At the PBEsol + Landauer transport level, C_i at the fcc Ir asymmetric Σ75 (3 $\bar{4}$ 0)/(2 $\bar{1}$1 10) GB (52.2° misorientation) (site ranked 19 of 160 by stability with a machine-learned interatomic potential (1 = most stable), 0.9 solute atoms/nm²) (remark: the same calculation in r2SCAN missed its lab check on pure metals' clean boundaries) shows a segregation-induced change in GB specific resistance of 0.025 fΩ m², a specific resistance of 0.598 fΩ m², an average electron reflection coefficient, incident from the (3 $\bar{4}$ 0) grain of 55.3 %, an average electron reflection coefficient, incident from the (2 $\bar{1}$1 10) grain of 54.7 % and a G/A (Landauer) of 0.9200 ×10¹⁵ S/m².
According to r2SCAN + Landauer transport, interstitial carbon impurity at the Σ17 asymmetric grain boundary (1 $\bar{5}$ 5)/($\bar{7}$ $\bar{1}$ 1) in body-centred cubic molybdenum, misorientation angle 61.9° (site ranked 7 of 64 by stability with a machine-learned interatomic potential (1 = most stable), 0.71 solute atoms/nm²) (remark: this method missed its lab check on pure metals' clean boundaries) has a segregation-induced change in GB specific resistance of -0.024 fΩ m², a specific resistance of 0.928 fΩ m², an average electron reflection coefficient, incident from the (1 $\bar{5}$ 5) grain of 51.4 %, an average electron reflection coefficient, incident from the ($\bar{7}$ $\bar{1}$ 1) grain of 54.1 % and a G/A (Landauer) of 0.5683 ×10¹⁵ S/m².
At the r2SCAN + Landauer transport level, grain-boundary Al in fcc Cu (Σ13 symmetric tilt, plane (510), axis [001]) (sitting substitutionally on Cu positions, solute excess counted as 3.07 solute atoms per nm²) (remark: this method missed its lab check on pure metals' clean boundaries; may not be converged) shows a segregation-induced change in GB specific resistance of 0.047 fΩ m², a specific resistance of 0.160 fΩ m², an average probability of electron reflection of 15.3 % and a G/A (Landauer) of 0.9573 ×10¹⁵ S/m².
According to r2SCAN + Landauer transport, Sc solute at the (10$\bar{1}$1)[1$\bar{2}$10] STGB in hcp Ru (sitting substitutionally on Ru positions, solute excess counted as 1.52 solute atoms per nm²) (remark: this method missed its lab check on pure metals' clean boundaries; may not be converged) has a segregation-induced change in GB specific resistance of 0.153 fΩ m², a specific resistance of 0.437 fΩ m², an average probability of electron reflection of 41.5 % and a G/A (Landauer) of 0.9500 ×10¹⁵ S/m².
According to r2SCAN + Landauer transport, Co_Ru substitution at the Σ3 (112)[1$\bar{1}$0] STGB in CsCl-type RuAl (solute coverage of 2.29 nm⁻²) (remark: this method missed its lab check on pure metals' clean boundaries; what a magnetic solute adds depends strongly on the functional; the functionals differ on the solute's moment; may not be converged) has a segregation-induced change in GB specific resistance of 0.262 fΩ m², a specific resistance of 0.918 fΩ m², an average probability of electron reflection of 55.6 % and a G/A (Landauer) of 0.6064 ×10¹⁵ S/m².
At the LAK + Landauer transport level, Ti substituting for Al at the Σ3 (112)[1-10] symmetric tilt grain boundary in CsCl-type NiAl (4.98 solute atoms per nm²) (remark: the same calculation in r2SCAN missed its lab check on pure metals' clean boundaries; may not be converged) shows a segregation-induced change in GB specific resistance of 0.467 fΩ m², a specific resistance of 0.773 fΩ m², an average probability of electron reflection of 44.7 % and a G/A (Landauer) of 0.5783 ×10¹⁵ S/m².
At the r2SCAN + Landauer transport level, the carbon-containing Σ = 3 (112)[1$\bar{1}$0] symmetrical tilt boundary in face-centred cubic Rh (interstitial dopant, areal concentration 1.41×10¹⁸ m⁻²) (remark: this method missed its lab check on pure metals' clean boundaries; may not be converged) shows a segregation-induced change in GB specific resistance of 0.002 fΩ m², a specific resistance of 0.369 fΩ m², an average probability of electron reflection of 46.0 % and a G/A (Landauer) of 1.248 ×10¹⁵ S/m².